Simulation summary

HSE06 hybrid DFT gives the (110) surface of ZrAu2Ga [Fm-3m] (4.6 Å film) an average DOS within approximately ±0.2 eV of the Fermi level of 0.567 states/eV per atom.
rVV10 predicts that the (10-10) facet of Mg5Cu intermetallic [P-62m] (t_film = 13.8 Å) (remark: doubtful) has an average DOS within approximately ±0.2 eV of the Fermi level of 0.452 states/eV per atom.
HSE06 hybrid DFT predicts that the (11-20) surface of Ge4C [R-3m] (3.7 Å film) has an average DOS within approximately ±0.2 eV of the Fermi level of 0.459 states/eV per atom.
HSE06 hybrid DFT predicts that the (100) facet of HfRuPdGa intermetallic [I-4m2] (t_film = 10.5 Å) has an average DOS within approximately ±0.2 eV of the Fermi level of 0.380 states/eV per atom.
OFR2 gives HfPd2Cu intermetallic [Pmmn] an average DOS within approximately ±0.2 eV of the Fermi level of 0.403 states/eV per atom.
DFT (PBEsol) predicts that the (100) facet of PdAg4Sn intermetallic [C2/m] (t_film = 8.6 Å) has an average DOS within approximately ±0.2 eV of the Fermi level of 0.239 states/eV per atom.
DFT (PBEsol) predicts that the (010) facet of Zr2CoSi (zirconium cobalt silicide) [Pmc2_1] (t_film = 5.3 Å) has an average DOS within approximately ±0.2 eV of the Fermi level of 1.029 states/eV per atom.
DFT (PBEsol) predicts that the (110) facet of Fe4ZnGa intermetallic [C2/m] (t_film = 10.5 Å) has an average DOS within approximately ±0.2 eV of the Fermi level of 0.763 states/eV per atom and a spin polarisation near the Fermi level of -32.21 %.
rev-vdW-DF2 predicts that a sheet of HfMoSn3Se10 [Cm] (1 layer) has an average DOS within approximately ±0.2 eV of the Fermi level of 0.253 states/eV per atom.
DFT-LDA gives the (110) facet of NiAu2 intermetallic [I4/mmm] (t_film = 10.0 Å) an average DOS within approximately ±0.2 eV of the Fermi level of 1.316 states/eV per atom.
r2SCAN+SOC predicts that the (110) facet of CsCl-type SbTh (t_film = 13.5 Å) has an average DOS within approximately ±0.2 eV of the Fermi level of 0.966 states/eV per atom.
DFT (PBEsol) predicts that AsCuGeZr [P4/nmm] has an average DOS within approximately ±0.2 eV of the Fermi level of 0.145 states/eV per atom.
HSE06 hybrid DFT predicts that a (10-10) film of La6AlSb2 (about 7 Å thick (on the ordered crystal's own axes), with Y for the outermost La) has an average DOS within approximately ±0.2 eV of the Fermi level of 1.391 states/eV per atom.
DFT-LDA predicts that La3Ni4Si2 (lanthanum nickel silicide) [C2/m] has an average DOS within approximately ±0.2 eV of the Fermi level of 0.783 states/eV per atom.
r2SCAN meta-GGA gives the (11-20) facet of Hf3NbAl2C2 (hafnium niobium aluminum carbide) [P3m1] (t_film = 8.0 Å) an average DOS within approximately ±0.2 eV of the Fermi level of 0.540 states/eV per atom.
r2SCAN meta-GGA gives the (100) facet of CHf2NZr2 [Cmmm] (t_film = 15.1 Å) an average DOS within approximately ±0.2 eV of the Fermi level of 0.561 states/eV per atom.